First-principles data

HfZrTiTe6 [P3m1] was studied in r²SCAN+D3(BJ), where its electronic density of states near the Fermi level (within about 0.4 eV) equals 0.335 states/eV per atom.
Within r²SCAN+SOC, neutral V_{Pd} in BaPd4BiP2 [P4/mmm] (32-atom supercell) is found to have an electronic density of states near the Fermi level (within about 0.4 eV) of 0.545 states/eV per atom.
Within r²SCAN+rVV10, Ruddlesden-Popper K3Cu2F7 is found to have an electronic density of states near the Fermi level (within about 0.4 eV) of 0.179 states/eV per atom, a near-EF spin polarization of -99.05 % and a largest on-site spin moment of 0.775 μ_B.
ordered W0.75Mo1.25N [Pmm2] was studied in DFT (r2SCAN), where its electronic density of states near the Fermi level (within about 0.4 eV) equals 0.609 states/eV per atom.
Within DFT (r2SCAN), Ni_{In} (site 1 of 2) in super-Cmcm InSb (substitution level 1/12) (remark: doubtful: the cells may differ in a second way, such as a distortion that only some of them made, so their differences needn't come from the stated change) is found to have an electronic density of states near the Fermi level (within about 0.4 eV) of 0.379 states/eV per atom.
Pt6Ga8Ge [R-3] was studied in HISS, where its electronic density of states near the Fermi level (within about 0.4 eV) equals 0.171 states/eV per atom.
Hf20Pd11Pt [I4/mmm] was studied in DFT (PBEsol), where its electronic density of states near the Fermi level (within about 0.4 eV) equals 0.770 states/eV per atom.
Li_{Au} (site 2 of 2) in MgAu6Ag [P-6m2] (substitution level 1/18) was studied in DFT (r2SCAN), where its electronic density of states near the Fermi level (within about 0.4 eV) equals 0.276 states/eV per atom.
Ti_{Sc} (next to 3 Ga, 1 Ni, 4 Ru and 6 Sc) in Sc4Ru2NiGa [R-3m] (substitution level 1/16) was studied in DFT (PBEsol), where its electronic density of states near the Fermi level (within about 0.4 eV) equals 0.550 states/eV per atom.
Within vdW-DF3-opt2, neutral V_{Pt} in PtAu [P63/mmc] (48-atom supercell) is found to have an electronic density of states near the Fermi level (within about 0.4 eV) of 0.729 states/eV per atom.
Sr3Mg4Au4 [Immm] was studied in DFT (PBEsol), where its electronic density of states near the Fermi level (within about 0.4 eV) equals 0.484 states/eV per atom.
Neutral V_{Al} (site 3 of 6) in PtNiCu2Al6 [P3m1] (30-atom supercell) was studied in MS1, where its electronic density of states near the Fermi level (within about 0.4 eV) equals 0.230 states/eV per atom.
Se_{N} (site 1 of 3) in ScHf5N5 [P-1] (substitution level 1/15) was studied in DFT (PBEsol), where its electronic density of states near the Fermi level (within about 0.4 eV) equals 0.333 states/eV per atom.
Pt2Te3 [R-3c] was studied in r²SCAN+rVV10+SOC, where its electronic density of states near the Fermi level (within about 0.4 eV) equals 0.484 states/eV per atom.
IrRh6Zn [P4/mmm] was studied in hybrid DFT (HSE06), where its electronic density of states near the Fermi level (within about 0.4 eV) equals 0.608 states/eV per atom.
Neutral H_{i} in Ti2TaB6 [P-31m] (27-atom supercell) was studied in DFT (LDA), where its electronic density of states near the Fermi level (within about 0.4 eV) equals 0.234 states/eV per atom.
Nb_{Au} in A15 Ta3Au (6.25% Nb doping) was studied in hybrid DFT (HSE06), where its electronic density of states near the Fermi level (within about 0.4 eV) equals 0.818 states/eV per atom.
Y25Sb5Se18Cl2 [P1] (large pair separation) was studied in DFT (LDA), where its electronic density of states near the Fermi level (within about 0.4 eV) equals 0.500 states/eV per atom.
L12 Pt3Ag was studied in optB88-vdW, where its electronic density of states near the Fermi level (within about 0.4 eV) equals 0.865 states/eV per atom.
SrIrSi [P4/nmm] was studied in optB88-vdW, where its electronic density of states near the Fermi level (within about 0.4 eV) equals 0.473 states/eV per atom.
Ir12SnGe3 [P-42m] was studied in DFT (r2SCAN), where its electronic density of states near the Fermi level (within about 0.4 eV) equals 0.605 states/eV per atom and its enthalpy of mixing ΔH_mix from the I4/mcm end members Ir3Ge and Ir3Sn equals 21.31 meV per atom.
Ag_{Ta} in TaSi2 [P3212] (substitution level 1/9) was studied in DFT (r2SCAN), where its electronic density of states near the Fermi level (within about 0.4 eV) equals 0.289 states/eV per atom.
Y2MnAuC [P4/mmm] was studied in WC, where its electronic density of states near the Fermi level (within about 0.4 eV) equals 0.644 states/eV per atom and its largest on-site spin moment equals 3.001 μ_B.
A neutral Si-on-Cu antisite in AuCuSi2 [P2/m] (32-atom cell) was studied in vdW-DF2, where its electronic density of states near the Fermi level (within about 0.4 eV) equals 0.220 states/eV per atom.
Within AM05, TaCu3 [P4/mmm] is found to have an electronic density of states near the Fermi level (within about 0.4 eV) of 0.601 states/eV per atom.
In_{Pd} (4-fold site) in Sc2IrPd3Si4 [C222] (substitution level 1/9) was studied in DFT (PBEsol), where its electronic density of states near the Fermi level (within about 0.4 eV) equals 0.434 states/eV per atom.
Within hybrid DFT (HSE06), a neutral As interstitial in La4AsTe7 [P-4m2] (24-atom cell) (remark: doubtful: the cell's symmetry or starting geometry may have kept it from a lower structure) is found to have an electronic density of states near the Fermi level (within about 0.4 eV) of 0.280 states/eV per atom.
Fe substituting for Co (site 5 of 5) in Ru2Rh3Co5 [P3m1] (20% Fe) was studied in DFT (r2SCAN), where its electronic density of states near the Fermi level (within about 0.4 eV) equals 1.013 states/eV per atom, its near-EF spin polarization equals -24.50 %, its net spin magnetisation per cell equals 11.82 μ_B and its largest on-site spin moment equals 3.028 μ_B.
Within DFT (r2SCAN), neutral V_{Sr} in SrPd4Si [Pmma] (24-atom supercell) is found to have an electronic density of states near the Fermi level (within about 0.4 eV) of 0.381 states/eV per atom.
Within HISS, Ru7IrSi8 [Fmmm] (remark: doubtful) is found to have an electronic density of states near the Fermi level (within about 0.4 eV) of 0.119 states/eV per atom.
A neutral Sr-on-Ca antisite in Sr2CaAu2 [P4/mbm] (40-atom cell) was studied in r²SCAN+SOC, where its electronic density of states near the Fermi level (within about 0.4 eV) equals 0.577 states/eV per atom.
Within vdW-DF2, Hf3Zr3C4N2 [P-3m1] is found to have an electronic density of states near the Fermi level (within about 0.4 eV) of 0.195 states/eV per atom.